First-principles data

According to r2SCAN+rVV10, HfCl4 adsorbed on a full inhibitor layer of hexanethiol (bound by HexSH → C6H13S* + ½ H2; 5.7 per nm²), less one molecule per cell, on bare Ru(0001) (1.57 nm² cell) (remark: not checked against measurements) has a molecular adsorption energy (negative if bound) of -0.53 eV.
At the optB88-vdW//r2SCAN+rVV10 level, MoO2Cl2 adsorbed on a full inhibitor layer of bis(dimethylamino)dimethylsilane (bound by SiMe2(NMe2)2 + H* → SiC4H12N* + C2H7N; 2.0 per nm²), less one molecule per cell, on β-Si3N4(0001) surface with OH and NH densities of 6.0 and 6.0 nm⁻², respectively (1.50 nm² surface unit cell) (remark: not checked against measurements; the slab has a lower form) shows a molecular adsorption energy (negative if bound) of -0.98 eV.
At the ωB97M-V//r2SCAN+rVV10 level, tetrakis(dimethylamido)titanium adsorbed on a-Al2O3 with a surface OH coverage of 7.2 per nm² (1.11 nm² surface unit cell) (remark: not checked against measurements; one patch of a glass that a learned potential made; the slab has a lower form) shows a molecular adsorption energy (negative if bound) of -1.72 eV.
According to optB88-vdW//r2SCAN+rVV10, MoOCl4 adsorbed on a full inhibitor layer of acetylacetone (enol) (bound by Hacac → C5H7O2* + ½ H2; 2.7 per nm²) on clean W(110) surface (1.48 nm² surface unit cell) (remark: not checked against measurements; the adsorbed precursor is ionized, so this holds only at about one per cell) has a molecular adsorption energy (negative if bound) of -1.69 eV.
At the rev-vdW-DF2//r2SCAN+rVV10 level, phenol adsorbed on methyl-terminated amorphous SiO2 with residual OH (2.8 Si-CH3 and 1.4 OH per nm²), a model of SiOCH (1.45 nm² surface unit cell) (remark: not checked against measurements; one patch of a glass that a learned potential made; the slab may have a lower form) shows a molecular adsorption energy (negative if bound) of -0.80 eV.
At the r2SCAN+rVV10 level, MoCl5 adsorbed on a full inhibitor layer of acetic acid (bound by AcOH + OH* → C2H3O2* + H2O; 6.7 per nm²) on a-HfO2 with a surface OH coverage of 6.7 per nm² (1.19 nm² surface unit cell) (remark: not checked against measurements; one patch of a glass that a learned potential made) shows a molecular adsorption energy (negative if bound) of -1.37 eV.
According to r2SCAN+rVV10, Si2Cl6 adsorbed on clean Cu(111) surface (0.88 nm² surface unit cell) (remark: a lower, reacted state exists) has a molecular adsorption energy (negative if bound) of -0.68 eV.
According to RPBE//r2SCAN+rVV10, MoOF4 adsorbed on O-terminated TiN(111) with 1 ML O on the sites of the next N layer and H on 1/3 of the O atoms (0.93 nm² surface unit cell) (remark: not checked against measurements; crowded by its periodic images; the adsorbed molecule is an ion) has a molecular adsorption energy (negative if bound) of -0.49 eV.